{"formula": "ClF3(ads) on β-Si3N4(0001), surface termination 6.0 OH/nm² + 6.0 NH/nm²", "case": "coverage 0.67 per nm², intact", "xc": "r2SCAN+rVV10", "remark": "the surface is metastable, as it has a lower form; at best metastable, as a reacted form is lower in r2SCAN+rVV10", "minimum Cl-O distance between adsorbate Cl and surface O [Å]": 2.26, "d_min(H···F) for O-H···F hydrogen bonds donated by the surface [Å]": 1.71, "maximum adsorption-induced Cl–F bond length change [Å]": 0.176}